Computed values

## ZrRh in Cmcm
r²SCAN results
adsorption energy of H by r2SCAN: -0.82 eV
adsorption energy of S by r2SCAN: -2.80 eV
adsorption energy of H less that of S by r2SCAN: 1.99 eV